crystal	space group	case	method	remark	result	experimental value
rhombohedral ordered AlAs0.2Sb0.8	R3m	-	PET-MAD-S 1.6 (machine-learned potential)	-	second-order elastic constant C44 25.86 GPa; VRH Poisson's ratio 0.272; theoretical Vickers hardness (Hv, empirical model) 4.354 GPa; aggregate compressional wave velocity VP 4.734 km/s; isotropic aggregate VS 2.650 km/s; elastic Debye temperature θD 288.6 K	-
tetragonal ordered Cs0.5K1.5Se	P-4m2	-	B1WC	-	calculated E_gap 2.75 eV	-
tetragonal NaCd2InS4	I-42m	-	r²SCAN+D4	-	formation enthalpy -0.98 eV atom⁻¹	-
Ge3S2BrCl	Cm	-	PBEsol	-	mean distance d_avg of the 6 nearest atoms from the Ge site 2.738 Å	-
monoclinic W2TiC3	Cm	-	PBEsol	-	formation enthalpy -0.21 eV atom⁻¹	-
WV3Si3Ge	Pm	-	PBEsol	-	mean distance d_avg of the 12 nearest atoms from the V site 2.692 Å	-
orthorhombic ordered PbSe0.25Te0.75	Pmmm	-	HSE06	-	volume per atom 33.3 Å3/atom	-
α-PbO2-type SnO2	Pbcn	+0.8% biaxial strain in the (001) plane	r2SCAN	-	lowest optical phonon frequency at Γ (imaginary shown as negative) 144.2 cm⁻¹; ε∞ (isotropic average) 4.243; orientationally averaged refractive index in the long-wavelength limit 2.060	unstrained SnO2 (P42/mnm): refractive index = 1.997 (at 589 nm); unstrained SnO2 (rutile, P42/mnm): electronic permittivity = 3.92 (low temperature)
La2YGe	P4/mmm	-	HSE06	-	mean density of states in a window of roughly ±0.2 eV centred on EF 0.839 states/eV per atom; average Fermi velocity 4.113 10⁵ m/s; isotropic shear modulus μ (Hill approximation) 29.85 GPa; VRH Young's modulus 73.93 GPa; second-order elastic constant C11 82.67 GPa; second-order elastic constant C12 21.09 GPa	-
cubic NbRh3	Pm-3m	(110) plane strained biaxially by +3%	r2SCAN	-	density 11.05 g/cm³; mean nearest-neighbour distance 2.690 Å; shortest Rh–X distance (X in the first shell) 2.690 Å; first-shell Rh bond distance (max.) 2.816 Å; ε⊥ (normal to the (110) plane) -1.602 %	-
hexagonal SnPtMo2S8	P-6m2	-	GFN1-xTB (tight binding)	doubtful: it relaxed to a cell whose proportions differ from the given one's by over 8%	lowest optical phonon frequency at Γ (imaginary shown as negative) -138.4 cm⁻¹	-
monoclinic Al3BN2Sb2	Cm	-	PBEsol	-	bulk modulus B0 98 GPa	-
Cs2RbRhF6	R-3	-	PBEsol	-	isotropic shear modulus μ (Hill approximation) 8.21 GPa; VRH Young's modulus 22.93 GPa; second-order elastic constant C11 45.07 GPa; second-order elastic constant C12 31.68 GPa; second-order elastic constant C13 33.41 GPa; second-order elastic constant C33 44.83 GPa	-
Ac4N2Te3	C2/m	-	PBEsol	without LO-TO splitting	ω_max(Γ) 528 cm⁻¹	-
orthorhombic RbLiCu2Br4	I222	-	r2SCAN	-	volume per atom 29.6 Å3/atom	-
cubic LaInF6	Fm-3m	(001) plane strained biaxially by +2%	PET-MAD-S 1.6 (machine-learned potential)	-	E_strain 9.755 meV per atom; average in-plane normal stress (+ tensile, − compressive) 3.495 GPa	-
orthorhombic TeS2	Fdd2	-	r2SCAN	-	lowest optical phonon frequency at Γ (imaginary shown as negative) 70.78 cm⁻¹; ε∞ (isotropic average) 9.239; orientationally averaged refractive index in the long-wavelength limit 3.040	-
tetragonal Ba2Al4Si3Ge	P-4m2	-	SG4	-	volume per atom 21.4 Å3/atom	-
TiSn3S3Se5	P3m1	-	PET-MAD-S 1.6+D3(BJ) (machine-learned potential)	-	isotropic shear modulus μ (Hill approximation) 20.74 GPa; VRH Young's modulus 52.28 GPa; second-order elastic constant C11 115.4 GPa; second-order elastic constant C12 36.07 GPa; second-order elastic constant C13 12.54 GPa; second-order elastic constant C33 35.85 GPa	-
Pt3Te4Se2	R3	-	rVV10	-	bulk modulus B0 55 GPa	-
monoclinic ordered MgBr0.5I1.5	Pm	-1.5% [010] uniaxial strain	MACE-MPA-0+D3(BJ) (machine-learned potential)	-	lowest optical phonon frequency at Γ (imaginary shown as negative) 61.68 cm⁻¹	-
monoclinic V5Ag	P2/m	-	r2SCAN	-	mean density of states in a window of roughly ±0.4 eV centred on EF 0.970 states/eV per atom	-
trigonal Cs3YNb2O8	P-3m1	-	PBEsol	-	isotropic shear modulus μ (Hill approximation) 21.15 GPa; VRH Young's modulus 54.63 GPa; second-order elastic constant C11 104.4 GPa; second-order elastic constant C12 34.58 GPa; second-order elastic constant C13 19.41 GPa; second-order elastic constant C33 58.27 GPa	-
orthorhombic Na2HgBi	Cmcm	-	BEEF-vdW	doubtful: it relaxed to a cell whose proportions differ from the given one's by over 8%	volume per atom 30.8 Å3/atom	-